At the WC level, NbSnTi2 (space group P4/mmm) shows a volume of 17.7 Å³ per atom.
At the SevenNet-0+D3(BJ) (machine-learned potential) level, Al3Ga3InP4Sb3 (space group Cm) shows a volume of 24.0 Å³ per atom.
At the OFR2 level, CTi4 (space group Pm-3m) shows a volume of 14.9 Å³ per atom.
According to HSE06 hybrid DFT, As3Ga5NP (space group Cm) has a volume of 19.6 Å³ per atom.